First-principles data

1. orthorhombic BaTeSeS [Pmm2]: PET-MAD-S 1.6 (machine-learned potential) formation energy referenced to the P4mm phases of BaTeSe₂ and BaTeS₂ 10.93 meV atom⁻¹